[HSE06-D3(BJ)//r2SCAN+rVV10] (2×1)-reconstructed Si(100) surface with each dimer atom capped by a single H, etch step (*Si)2(*SiH)SiF + HF(g) → (*Si)(*SiH)SiF2 + *SiH (HF breaking the Si-Si back bond; biaxially strained by -2%), 1.14 nm² supercell (remark: r2SCAN+rVV10 missed its lab check on barriers): ΔE‡ relative to the adsorbed reactants = 1.76 eV, ΔE‡ measured from the separated reactants = 1.44 eV, backward activation energy Ea,b = 2.00 eV
[ωB97M-V//r2SCAN+rVV10] otherwise H-covered Si(001)-2×1, reaction SiH2Cl2(g) → SiH2Cl* + Cl* (dissociative adsorption; SiH2Cl goes to the Ge atom and Cl to the Si atom) at the two atoms of one dimer (bare Si and bare Ge), 2.36 nm² cell (remark: r2SCAN+rVV10 missed its lab check on barriers): forward reaction barrier from the adsorbed state = 0.21 eV, apparent barrier referenced to separated reactants = -0.36 eV, ΔE‡_rev = 1.86 eV, Ea,overall (largest energy increase from any state to a later one) = 0.21 eV
[rev-vdW-DF2//r2SCAN+rVV10] a-TiO2 with a surface OH coverage of 4.1 per nm², reaction C4H9S* + H2 → BuSH + H* at a full inhibitor layer of butanethiol (bound by BuSH + OH* → C4H9S* + H2O; 2.7 per nm²), 1.46 nm² surface unit cell (remark: r2SCAN+rVV10 missed its lab check on layers' densities and losses; one patch of a glass that a learned potential made): transition-state energy relative to the adsorbed state = 1.01 eV, transition-state energy referenced to the reactants at infinite separation = 0.89 eV, adsorbed-product state energy with respect to the isolated reactants = 0.76 eV, E(separated products) − E(separated reactants) = 1.71 eV, energy of desorption of the volatile product = 0.95 eV
[r2SCAN+rVV10] α-cristobalite SiO2(101) with 4.9 single silanols per nm², etch step (*O)SiF3 + H2S(g) → *OH + SiF3(SH)(g) (H2S breaking the last Si-O back bond; once the site has reacted with 2 HF), 1.63 nm² cell (remark: this method missed its lab check on barriers): ΔE‡ relative to the adsorbed reactants = 1.82 eV, ΔE‡ measured from the separated reactants = 1.34 eV, Ea,rev (from adsorbed products) = 1.09 eV